Simulation summary

When tetrakis(tert-butoxo)hafnium adsorbed on chlorinated monoclinic HfO2(-111), with 2.3 terminal Cl and 6.9 bridging Cl per nm² (1.31 nm² cell, gas at 10 Pa) is calculated with transition-state theory on ωB97M-V//r2SCAN+rVV10 (remark: not checked against measurements; includes the strain of a crowded layer), the log₁₀ of the equilibrium fractional surface coverage of the undissociated molecule at 250 °C, reactions excluded is -5.1.

When the reaction Co(C5H5)* + H2 → CoH(C5H5)* + H* (with that H on an atom that held the fragment) on amorphous Si3N4 with 4.3 NH2 and 4.3 NH per nm², carrying the product of N-H* + CoCp2 → N-Co(C5H5)* + CpH (1.16 nm² cell, gas at 10 Pa) is calculated with transition-state theory on HSE06-D3(BJ)//r2SCAN+rVV10 (remark: not checked against measurements; a bond of the adsorbed molecule is much longer than in the gas; includes a rearrangement of the surface; its edge-sharing tetrahedra may be unusually reactive; one patch of a glass that a learned potential made; the precursor's own reaction is doubtful; the product can fall back, so it assumes a further step that takes 1 s; the reference surface relaxed to a lower form; the slab has a lower form), the lg(r<sub>net</sub> / s⁻¹) per site, competing pathways excluded, T = 150 °C is -3.9, the lg(r<sub>net</sub> / s⁻¹) per site, competing pathways excluded, T = 250 °C is -5.2, the lg(r<sub>net</sub> / s⁻¹) per site, competing pathways excluded, T = 350 °C is -6.1 and the lg(r<sub>net</sub> / s⁻¹) per site, competing pathways excluded, T = 450 °C is -6.7.

We ran transition-state theory on r2SCAN+rVV10 on the reaction C3H9Si* → CH3* + C2H6Si* at a full inhibitor layer of (diethylamino)trimethylsilane (bound by SiMe3(NEt2) → C4H10N* + SiC3H9*; 1.3 per nm²) on clean (110) surface of molybdenum (1.54 nm² cell) (remark: this method missed its lab check on layers' densities and losses; faster ways of decomposing weren't searched; the product can fall back, so it assumes a further step that takes 1 s; the products may lie far above their lowest places; with estimated vibrations) and found that its lg(r<sub>net</sub> / s⁻¹) per site, competing pathways excluded, T = 150 °C is -0.2, its lg(r<sub>net</sub> / s⁻¹) per site, competing pathways excluded, T = 250 °C is -0.2, its lg(r<sub>net</sub> / s⁻¹) per site, competing pathways excluded, T = 350 °C is -0.3 and its lg(r<sub>net</sub> / s⁻¹) per site, competing pathways excluded, T = 450 °C is -0.3.

We ran transition-state theory on HSE06-D3(BJ)//r2SCAN+rVV10 on the reaction [C6H6N]* + MoCl5 → Cl* + [C6H6N]MoCl4 at a full inhibitor layer of aniline (bound by aniline + OH* → C6H6N* + H2O; 4.9 per nm²), less one molecule per cell, on hydroxylated (0001) surface of wurtzite ZnO with 5.6 bridging OH groups per nm² (1.44 nm² cell, gas at 10 Pa) (remark: not checked against measurements; from a constrained structure, not a true saddle; in the adsorbed product the ligand only bridges to the surface; its electronic state is in doubt; other bonds change too; the polar slab has an unscreened field; the reference layer relaxed to a lower form; with estimated vibrations) and found that its log10 of the reverse rate constant in s⁻¹ at 400 °C is -3.8.

We ran transition-state theory on r2SCAN+rVV10 on the reaction Mo(CO)2(NO)* + H2 → Mo(CO)(NO)(H2)* + CO on amorphous WO3 with 4.1 OH per nm² (a model of tungsten's native oxide), carrying the product of O-H* + Mo(MeCp)(CO)2(NO) → O-Mo(CO)2(NO)* + MeCpH (1.46 nm² cell, gas at 10 Pa) (remark: not checked against measurements; an approximate top, which may be no true saddle; includes a rearrangement of the surface; one patch of a glass that a learned potential made; the precursor's own reaction is doubtful) and found that its Arrhenius activation energy for reaction from the adsorbed state (250 °C) is 1.50 eV, its log₁₀ of the Arrhenius prefactor for the surface reaction starting from the adsorbed state, in s⁻¹, at 250 °C is 14.4 and its log10 of the rate constant from the adsorbed state in s⁻¹ at 250 °C is 0.0.

We ran transition-state theory on optB88-vdW//r2SCAN+rVV10 on GaCl3 adsorbed on a full inhibitor layer of (dimethylamino)trimethylsilane (bound by SiMe3(NMe2) + H* → SiC3H9* + C2H7N; 2.8 per nm²), less one molecule per cell, on amorphous SiO2 with 4.1 OH per nm² (1.45 nm² cell, gas at 10 Pa) (remark: not checked against measurements; one patch of a glass that a learned potential made; the slab has a lower form; with estimated vibrations) and found that its log₁₀ of the equilibrium fractional surface coverage of the undissociated molecule at 250 °C, reactions excluded is -3.2.

When the reaction HfCp(NMe2)3 → C11H22HfN3* + H* (by C-H scission; HfCp(NMe2)3 = (cyclopentadienyl)tris(dimethylamido)hafnium) at a full inhibitor layer of octylphosphonic acid (bound by OctPO3H2 → PC8H18O3* + ½ H2; 5.7 per nm²) on clean (0001) surface of ruthenium (1.57 nm² cell, gas at 10 Pa) is calculated with transition-state theory on optB88-vdW//r2SCAN+rVV10 (remark: not checked against measurements; a structure isn't fully relaxed; a surface atom is drawn up, over an unknown barrier; from a constrained structure, not a true saddle; the final products' energy is unknown; with estimated vibrations), the lg(r<sub>net</sub> / s⁻¹) per site, competing pathways excluded, T = 150 °C is -101.5, the lg(r<sub>net</sub> / s⁻¹) per site, competing pathways excluded, T = 250 °C is -83.4 and the lg(r<sub>net</sub> / s⁻¹) per site, competing pathways excluded, T = 350 °C is -71.1.

We ran transition-state theory on optB88-vdW//r2SCAN+rVV10 on the reaction RuCpEt(CO)2 → Ru(C5H5)Et(CO)* + CO* (RuCpEt(CO)2 = dicarbonyl(cyclopentadienyl)(ethyl)ruthenium) at a full inhibitor layer of aniline (bound by aniline → C6H6N* + ½ H2; 5.4 per nm²), less one molecule per cell, on clean (111) surface of copper (1.48 nm² cell, gas at 10 Pa) (remark: not checked against measurements; a lower path may exist; a surface atom is drawn up, over an unknown barrier; from a constrained structure, not a true saddle; the final products' energy is unknown; the inhibitors move aside, over an unknown barrier; with estimated vibrations) and found that its lg(r<sub>net</sub> / s⁻¹) per site, competing pathways excluded, T = 150 °C is -33.4, its lg(r<sub>net</sub> / s⁻¹) per site, competing pathways excluded, T = 250 °C is -27.4 and its lg(r<sub>net</sub> / s⁻¹) per site, competing pathways excluded, T = 350 °C is -23.2.

When the reaction C2H5O* + H2 → EtOH + H* at a full inhibitor layer of ethanol (bound by EtOH + OH* → C2H5O* + H2O; 4.7 per nm²) on amorphous Ta2O5 with 4.7 OH per nm² (1.27 nm² cell) is calculated with rev-vdW-DF2//r2SCAN+rVV10 (remark: r2SCAN+rVV10 missed its lab check on layers' densities and losses; a higher saddle may lie on the way; an unconfirmed saddle; one patch of a glass that a learned potential made; the slab has a lower form), the E<sub>a</sub> from the adsorbed state is 1.20 eV and the TS energy relative to separated reactants is 1.12 eV.

When H2 adsorbed on wurtzite CoO(0001) with 5.7 bridging OH per nm² (a model of cobalt's native oxide), carrying the product of Ru(tmm)(CO)3 → C7H5O3Ru* + H* (by C-H scission, and then H2O leaves to the gas, taking the surface's OH with it) (1.40 nm² cell) is calculated with optB88-vdW//r2SCAN+rVV10 (remark: not checked against measurements; the precursor's own reaction is doubtful; this method nearly closes the oxide's gap), the molecular adsorption energy (negative if bound) is -0.06 eV.

When (tert-butyl)(dimethylamino)dimethylsilane adsorbed on clean (110) surface of tungsten (1.13 nm² cell) is calculated with rev-vdW-DF2//r2SCAN+rVV10 (remark: this method missed its lab check on desorption), the molecular adsorption energy (negative if bound) is -0.95 eV.

We ran HSE06-D3(BJ)//r2SCAN+rVV10 on the reaction Ge-H* + SiCl4 → Ge-Cl* + SiHCl3 on Ge(100)-(2×1) with H-Ge-Ge-H surface dimers (one H per dimer atom) (1.28 nm² cell) (remark: not checked against measurements) and found that its adsorbed-product state energy with respect to the isolated reactants is -0.37 eV, its E(separated products) − E(separated reactants) is 0.01 eV and its reaction energy for desorption of the gaseous product is 0.38 eV.

When the reaction Si-H* + Ru(tmm)(CO)3 → Si-Ru(CO)3(tmm·H)* (Ru(tmm)(CO)3 = tricarbonyl(trimethylenemethane)ruthenium) on (0001) face of 4H-SiC with a single hydrogen atom on every outermost silicon (0.98 nm² cell, gas at 10 Pa) is calculated with transition-state theory on HSE06-D3(BJ)//r2SCAN+rVV10 (remark: r2SCAN+rVV10 missed its lab check on sticking probabilities; on the hexagonally stacked one of this polytype's two terraces; the product can fall back, so it assumes a further step that takes 1 s; with estimated vibrations), the lg(r<sub>net</sub> / s⁻¹) per site, competing pathways excluded, T = 150 °C is -18.7, the lg(r<sub>net</sub> / s⁻¹) per site, competing pathways excluded, T = 250 °C is -15.2, the lg(r<sub>net</sub> / s⁻¹) per site, competing pathways excluded, T = 350 °C is -12.8 and the lg(r<sub>net</sub> / s⁻¹) per site, competing pathways excluded, T = 450 °C is -11.9.

We ran r2SCAN+rVV10 on the reaction Ru(tmm)(CO)3 → C7H5O3Ru* + H* (by C-H scission; Ru(tmm)(CO)3 = tricarbonyl(trimethylenemethane)ruthenium) at a full inhibitor layer of trimethoxy(propyl)silane (bound by Si(nPr)(OMe)3 → SiC6H15O3* + ½ H2; 1.4 per nm²) on clean (0001) surface of cobalt (1.47 nm² cell) (remark: not checked against measurements; the inhibitors move aside, over an unknown barrier; the top may be a constrained point on the way into the layer) and found that its TS energy relative to separated reactants is 0.00 eV and its E<sub>TS</sub>(inhibited) − E<sub>TS</sub>(uninhibited), each at its best site is 2.38 eV.

When the reaction Ru(cymene)(chd·H)* + H2 → RuH(cymene)* + chd·H2 on amorphous TiO<sub>2</sub> surface with 4.1 OH per nm², after Ru(cymene)(chd) adsorption via H transfer from O-H* to chd, giving O-Ru(cymene)(chd·H)* (1.46 nm² cell) is calculated with r2SCAN+rVV10 (remark: not checked against measurements; a lower path may exist; an approximate top, which may be no true saddle; one patch of a glass that a learned potential made), the E<sub>a</sub> from the adsorbed state is 1.06 eV and the TS energy relative to separated reactants is 0.98 eV.

When the reaction O-H* + MoO2Cl2 → O-MoO2Cl* + HCl at a full inhibitor layer of pinacolborane (bound by HBpin + H* → BC6H12O2* + H2; 2.7 per nm²), less one molecule per cell, on amorphous Al<sub>2</sub>O<sub>3</sub> with 7.2×10¹⁴ OH/cm² (1.11 nm² cell) is calculated with r2SCAN+rVV10 (remark: not checked against measurements; one patch of a glass that a learned potential made; the slab has a lower form), the TS energy relative to separated reactants is -0.57 eV and the E<sub>a</sub> from the adsorbed state is 0.91 eV.

When the reaction MoCl5 → MoCl4* + Cl* at a full inhibitor layer of butylphosphonic acid (bound by BuPO3H2 → PC4H10O3* + ½ H2; 4.8 per nm²), less one molecule per cell, on clean (111) surface of platinum (1.67 nm² cell) is calculated with r2SCAN+rVV10 (remark: the reference layer relaxed to a lower form), the net Bader charge of the reacting Pt atom at the TS is 0.04 e, the net Bader charge of the reacting Mo atom at the TS is 2.00 e and the net Bader charge of the reacting Cl atom at the TS is -0.49 e.

When the reaction O-H* + RuCp2 → O-Ru(C5H5)* + CpH (RuCp2 = bis(cyclopentadienyl)ruthenium) on a-Si<sub>2</sub>N<sub>2</sub>O with NH<sub>2</sub>, OH and NH surface densities of 1.7, 3.4 and 3.4 nm⁻² (1.18 nm² cell, gas at 10 Pa) is calculated with transition-state theory on ωB97M-V//r2SCAN+rVV10 (remark: r2SCAN+rVV10 missed its lab check on sticking probabilities; its edge-sharing tetrahedra may be unusually reactive; one patch of a glass that a learned potential made; the product can fall back, so it assumes a further step that takes 1 s; the slab has a lower form), the lg(r<sub>net</sub> / s⁻¹) per site, competing pathways excluded, T = 150 °C is -22.6, the lg(r<sub>net</sub> / s⁻¹) per site, competing pathways excluded, T = 250 °C is -17.7, the lg(r<sub>net</sub> / s⁻¹) per site, competing pathways excluded, T = 350 °C is -14.7 and the lg(r<sub>net</sub> / s⁻¹) per site, competing pathways excluded, T = 450 °C is -12.6.

When the reaction Co(CO)3(NO) → Co(CO)3* + NO* on bare TiN(100) (1.16 nm² cell) is calculated with optB88-vdW//r2SCAN+rVV10 (remark: r2SCAN+rVV10 missed its lab check on barriers; its electronic state is in doubt; the adsorbed molecule has a nearly broken bond; the saddle may be that of another motion), the E<sub>a</sub> from the adsorbed state is 1.16 eV.

When H2 adsorbed on hydroxylated monoclinic ZrO2(-111), with 4.5 bridging OH per nm², carrying the product of Ru(chd)(CO)3 → Ru(chd)(CO)2* + CO (1.33 nm² cell) is calculated with r2SCAN+rVV10 (remark: not checked against measurements), the molecular adsorption energy (negative if bound) is -0.12 eV.

We ran r2SCAN+rVV10 on the reaction Ru(dmbd)(CO)3 → C9H9O3Ru* + H* (by C-H scission; Ru(dmbd)(CO)3 = tricarbonyl(2,3-dimethylbutadiene)ruthenium) on bare WC(0001), W termination (0.88 nm² cell) (remark: crowded by its periodic images) and found that its net Bader charge of the reacting C atom at the TS is -0.66 e and its net Bader charge of the reacting H atom at the TS is -0.17 e.